{"formula": "Ca3Fe2(SeO3)6", "sg": "R-3c", "xc": "hybrid DFT (HSE06)", "calculated band-gap energy [eV]": 3.40}
{"formula": "RbKMg2Bi2", "sg": "P4mm", "xc": "r2SCAN+rVV10", "calculated band-gap energy [eV]": 0.89}
{"formula": "Cs3ScAs2", "sg": "Ibam", "xc": "hybrid DFT (HSE06)", "calculated band-gap energy [eV]": 1.27}
{"formula": "K2SrP4O12", "sg": "I-4", "xc": "hybrid DFT (HSE06)", "calculated band-gap energy [eV]": 7.64}
{"formula": "CaMg3In9", "sg": "C2/m", "xc": "DFT (r2SCAN)", "calculated band-gap energy [eV]": 0.00}
{"formula": "Cs2MnAuSe4", "sg": "Amm2", "xc": "hybrid DFT (HSE06)", "calculated band-gap energy [eV]": 1.83}
{"formula": "LiCrV2O7", "sg": "C2", "xc": "r2SCAN+U", "calculated band-gap energy [eV]": 1.90}
{"formula": "Sc8CP3Te4", "sg": "R-3m", "xc": "DFT (r2SCAN)", "calculated band-gap energy [eV]": 0.00}
{"formula": "Li2YbGeO2S2", "sg": "C2", "xc": "hybrid DFT (HSE06)", "calculated band-gap energy [eV]": 2.30}
{"formula": "rock-salt europium telluride", "sg": "Fm-3m", "measured": "optical gap 2.0 eV (NaCl structure, 300 K, absorption edge, optical absorption)", "xc": "hybrid DFT (HSE06)", "calculated band-gap energy [eV]": 0.75}
{"formula": "Li2Mg2TeO6", "sg": "C2/m", "xc": "hybrid DFT (HSE06)", "calculated band-gap energy [eV]": 5.08}
{"formula": "Y3BiSb2", "sg": "P-3m1", "xc": "hybrid DFT (HSE06)", "calculated band-gap energy [eV]": 0.00}
{"formula": "Li4Ni3Mn(PO4)4", "sg": "Pm", "xc": "r2SCAN+U", "calculated band-gap energy [eV]": 3.06}
{"formula": "Au8In2Sn", "sg": "Immm", "xc": "DFT (r2SCAN)", "calculated band-gap energy [eV]": 0.00}
{"formula": "Ta5Nb4", "sg": "Fmmm", "xc": "DFT (r2SCAN)", "calculated band-gap energy [eV]": 0.00}
{"formula": "PdCrIrO6", "sg": "P-31c", "xc": "hybrid DFT (HSE06)", "calculated band-gap energy [eV]": 0.00}